First-principles data

Calculations on ScBN2 [P3m1] (on the lattice of AlBN2) with PBEsol yield a hole effective mass mh* harmonically averaged over directions of 0.574 m0. Calculations on beta-Si3N4 [P63/m] with PBE yield a structural energy difference relative to the I-43d form of -99.18 meV/atom. With PBEsol, we obtain for monoclinic LiYO2 (uniaxial [010] strain of -1.2%) a longest center-to-vertex distance in the Y coordination polyhedron of 2.329 Å and an average strain perpendicular to the loading direction of 0.474 %. Calculations on PbSiGe2 [P3m1, trigonal] (uniaxial [11-20] strain of -2.25%) with PBEsol yield an electronic DOS in a window of about ±0.2 eV centered on the Fermi energy of 0.150 states/eV per atom, an avg. Fermi velocity vF of 4.433 10⁵ m/s, an energy relative to the unstrained structure of 3.804 meV/atom and a uniaxial stress σ (positive in tension) of -1.994 GPa. With PBEsol, we obtain for ordered Ge0.5Si0.5O2 [P6_3mc, hexagonal] (at 5 gigapascals) a unit cell dimension a of 5.413 Å, a unit cell dimension c of 8.833 Å, a density ρ of 2.441 g/cm3, an average distance from each atom to its closest neighbor of 1.619 Å, a shortest Ge–neighbor distance in the first coordination shell of 1.713 Å and a longest center-to-vertex distance in the Ge coordination polyhedron of 1.713 Å. Calculations on TiTa2MoAl8 [Imm2, orthorhombic] with PET-OMAD-S (machine-learned potential) (remark: without LO-TO splitting) yield a highest-frequency Γ mode without LO–TO splitting of 366 cm^-1. Calculations on zinc blende HfN with PBE yield an electronic DOS in a window of about ±0.2 eV centered on the Fermi energy of 0.327 states/eV per atom and an avg. Fermi velocity vF of 7.368 10⁵ m/s. Calculations on VSnS4 [Cmmm, orthorhombic] with PBE yield an average volume per atom of 21.5 Å³ per atom.